Computed values

* isolated V atom on a suspended pristine 1T-ZrS₂ monolayer: HSE06+rVV10 on r2SCAN+rVV10 geometries (remark: not checked against measurements; assumes that the spin changes freely) Eb for penetration through the sheet, from the landing site 2.67 eV
* one Ti atom on a free-standing h-BN monolayer with a four-atom vacancy (one B atom plus its three nearest neighbors removed): HSE06+rVV10 on r2SCAN+rVV10 geometries (remark: not checked against measurements; the top is a crossing of two electronic states; leaving the opening costs more) Eb for penetration through the sheet, from the landing site 0.06 eV
* one Zr atom on free-standing monolayer 1H-MoS2 with two S vacancies, one in each face and as close as they can be: r2SCAN+rVV10 (remark: not checked against measurements) Eb for penetration through the sheet, from the landing site 4.11 eV
* one Bi atom on suspended single-layer 1H-WS₂ with two adjacent S2 double vacancies, each an empty column: RPBE on r2SCAN+rVV10 geometries (remark: not checked against measurements) Eb for penetration through the sheet, from the landing site 5.28 eV
* single W atom on suspended pristine single-layer 1H-MoS₂, 2% biaxial tension applied: HSE06+rVV10 on r2SCAN+rVV10 geometries (remark: not checked against measurements) Eb for penetration through the sheet, from the landing site 1.92 eV
* single Ni atom on suspended single-layer 1T-PtSe₂ with one V_Se in the top face: r2SCAN+rVV10 (remark: not checked against measurements) Ea for penetration of the sheet from above, from the landing site 1.23 eV, energy barrier for penetration through the sheet from below, measured from the landing site 0.03 eV
* single Ir atom on suspended graphene with a hexavacancy (one C6 ring missing) whose 6 rim atoms are each saturated with one F: HSE06+rVV10 on r2SCAN+rVV10 geometries (remark: not checked against measurements; a trap on the path costs more to leave; the highest hop lies on one face, not in the crossing) Eb for penetration through the sheet, from the landing site 1.90 eV
* one Co atom on free-standing monolayer 1H-MoSe2 with one Se vacancy in the upper face: RPBE on r2SCAN+rVV10 geometries (remark: not checked against measurements) Ea for penetration of the sheet from above, from the landing site 2.27 eV, energy barrier for penetration through the sheet from below, measured from the landing site 0.71 eV
* single Ni atom on freestanding GaS monolayer with one S vacancy in the top S layer: RPBE on r2SCAN+rVV10 geometries (remark: not checked against measurements; a trap on the path costs more to leave; from below, a trap on the path costs more to leave) Ea for penetration of the sheet from above, from the landing site 1.63 eV, energy barrier for penetration through the sheet from below, measured from the landing site 0.45 eV
* Sb adatom on free-standing 1H-MoS₂ monolayer with a θ = 21.8° 5-7 tilt GB featuring Mo-Mo bonds: HSE06+rVV10 on r2SCAN+rVV10 geometries (remark: not checked against measurements; the saddle is unconfirmed) Eb for penetration through the sheet, from the landing site 2.04 eV
* Ti atom adsorbed on divacancy-defective free-standing graphene: r2SCAN+rVV10 (remark: not checked against measurements; leaving the opening costs more) Eb for penetration through the sheet, from the landing site 1.25 eV
* one Al atom on free-standing pristine monolayer 1H-MoSe2: HSE06+rVV10 on r2SCAN+rVV10 geometries (remark: not checked against measurements) Eb for penetration through the sheet, from the landing site 1.76 eV